DFT results

evGW0@PBEsol run on Rb3SbTe3 [R3m] finished: calculated band gap = 2.21 eV
optB86b-vdW run on Ru₂MnNb [P4/mmm, #123] finished: magnetic moment = 0.95 μB/atom
PBEsol run on CdBeGe₂As₄ [I4̄, #82], keeping the BeCdSi₂As₄ lattice finished: calculated band gap = 0.37 eV
PBEsol run on wurtzite BeTe [P63mc], -0.75% biaxial strain in the (11-20) plane finished: volume = 21.8 Å³/atom